Simulation summary

AlN(10-10), with one F on each top Al and one H on each top N, after adsorbing 8.6 HF per nm² (surface area of 0.93 nm² per cell) was studied in r2SCAN+rVV10 (remark: a rebuilt layer, which a real surface needn't reach), where its mean Bader charge before the modification, lifted surface N bonded to 2 H of the added atoms equals -2.09 e, its mean q_Bader(N) after modification, lifted surface N bonded to 2 added H atoms equals -1.27 e, its d_avg of uncleaved nitrogen–aluminum back bonds before the surface is modified (surface N subsequently raised and coordinated by 2 added H) equals 1.893 angstrom and its ⟨d(N–Al)⟩ after modification (unbroken back bonds, lifted surface N bound to 2 added H) equals 1.987 angstrom.